compound, space group, method, remark, lowest optical phonon at the zone centre (negative if imaginary) [cm⁻¹]
Au3 Cu2, "I4/mmm, no. 139", PBEsol, -, 61.20
Ru2Co3, Immm, PBEsol, -, 126.0
Pt3 Rh2, "I4/mmm, no. 139", PET-MAD-S 1.6 (machine-learned potential), -, 67.02
Pb3SSeTe, P21/m, PBEsol, -, 21.16
Ge2 La3 Ni2, "Immm, no. 71", SevenNet-l3i5 (machine-learned potential), -, 37.06
Cu2 Ge1 Hg1 Se2 Te2, "Fmm2, no. 42", SevenNet-l3i5 (machine-learned potential), -, 29.25
As1 Mg1 Pd2, "Pnma, no. 62", PET-MAD-S 1.6 (machine-learned potential), -, 60.20
Sc4SnBiN2, P-6m2, PBEsol, -, 49.19
ordered Cd₀.₂Hg₀.₆Zn₀.₂Se, "Imm2, no. 44", PBEsol, -, 19.56
InBP2, P3m1, PBEsol, -, 33.65
Sc4TiIr5, P4/mmm, PBEsol, -, 50.77
CaMg5Cu2, Immm, PET-MAD-S 1.6 (machine-learned potential), -, 112.0
Ag1 Al5 Ti4, "P4/mmm, no. 123", PET-MAD-S 1.6 (machine-learned potential), -, 62.08
Al4 Cu1, "R3̄m, no. 166", EAM (force field), -, 85.31
Mg6 Pd5 Sn1, "Immm, no. 71", PBEsol, -, 57.02
Mo1 Si1 V2, "Ama2, no. 40", PBEsol, -, 189.8
Mn2 Ni1 Pt6, "Fmmm, no. 69", PET-OMat-S (machine-learned potential), not the ground state, 87.71
B2 Ba2 Co1 O6, "C2/m, no. 12", PBEsol, not the ground state, -317.9
Cd1 F4 Ni1, "Cmmm, no. 65", PBEsol, -, 31.05
Pd1 Pt1 Si2, "Pmc2₁, no. 26", PBEsol, -, 55.88
C2 Mo1 Si1, "R3m, no. 160", PET-MAD-S 1.6 (machine-learned potential), -, 174.9
Ca1 O6 Sn1 Te1, "P312, no. 149", PBEsol, -, 122.7
Al6 Sc2 Zr1, "P6/mmm, no. 191", PET-MAD-S 1.6 (machine-learned potential), -, 112.0
LaYRuCu, F-43m, SevenNet-l3i5 (machine-learned potential), -, 71.63
Ca1 Y1 Zn4, "Immm, no. 71", PET-OMat-S (machine-learned potential), -, -33.04
Ba2 Mg1 Sr1, "P4/mmm, no. 123", SevenNet-0 (machine-learned potential), -, 30.90
BaMnN3, Cmcm, PBEsol, -, -65.24
Au2 Ti1 Zn2, "Cmcm, no. 63", PET-MAD-S 1.6 (machine-learned potential), -, 47.82
Au2 Bi1 Mg1, "P4/mmm, no. 123", PBEsol, -, 24.36
In1 Sb3 Se6, "P2₁/m, no. 11", PBEsol, -, 21.58
MgRh3In2, Cmmm, PET-OMAD-S (machine-learned potential), -, 84.21
O6 Pt1 Sr1 Te1, "P312, no. 149", PBEsol, -, 123.6